First-principles data

Crystal & Symmetry & System & Functional & Volume [Å³ per atom] \\
\hline
β-Ge$_3$N$_4$ & P6$_3$/m & +2.25% uniaxial strain along [1-100] & DFT (PBE) & 13 \\
Sc$_2$GeSiO$_7$ & Cm & -1.5% biaxial strain in the (001) plane & rigid-ion Morse (force field) & 12 \\
Y$_3$GaN$_4$ & P3m1 & - & DFT (PBEsol) & 16 \\
CrMoN$_2$ & P3m1 & - & MACE-MPA-0 (machine-learned potential) & 9 \\
Zn$_4$S$_3$Se & R3m & - & Stillinger-Weber (force field) & 21 \\
CoAl5 & R-3c & - & MACE-MPA-0 (machine-learned potential) & 14 \\
Zn$_3$SSe$_2$ & P3m1 & - & SevenNet-l3i5 (machine-learned potential) & 28 \\
LaTiTaNbO8 & P2 & - & DFT (r2SCAN) & 13 \\
BeZnO2 & C2/m & - & DFT (PBEsol) & 10 \\
InAl$_2$N$_3$ & P3m1 & - & DFT (PBE) & 12 \\
TiSiO$_4$ & C2/m & -1.5% uniaxial strain along [010] & DFT (r2SCAN) & 10 \\
Pb2HfTiSe6 & Pmm2 & - & DFT (PBE) & 30 \\
Hf$_4$SSe$_7$ & P3m1 & -1% biaxial strain in the (0001) plane & rev-vdW-DF2 & 24 \\
SnCl$_4$ & P2/c & - & PET-OMat-S+D3(BJ) (machine-learned potential) & 27 \\
Ba$_2$ZrTiO$_6$ & P4mm & - & PET-OMAD-S (machine-learned potential) & 14 \\
SnSi$_2$Ge$_3$ & P3m1 & +0.5% biaxial strain in the (0001) plane & DFT (r2SCAN) & 24 \\